First-principles data

MACE-MPA-0 (machine-learned potential) gives monoclinic ordered LaGa₀.₅Al₀.₅Se₃ (space group C2/m) (remark: doubtful: it relaxed to a cell whose proportions differ from the given one's by over 8%) an average volume per atom of 25 Å³/atom.
PBE+D3(BJ) predicts that orthorhombic MoNbS₈W₂ (space group Pmm2) (-1% equibiaxial strain in (010)) has a density of states within about 0.4 eV of the Fermi energy of 0.232 states/eV per atom, a strain-induced change in total energy of 3.150 meV per atom and an average in-plane stress (tensile positive) of -2.861 GPa.
revPBE gives rhombohedral AgIn (space group R-3m) a density of states within about 0.2 eV of the Fermi energy of 0.368 states/eV per atom.
PBE predicts that monoclinic N₆Nb₃Ta₂Zr (space group C2/m) (at 12 GPa) has a d_max from Ta to its first coordination shell of 2.176 Å and a ΔV/V of -3.783 %.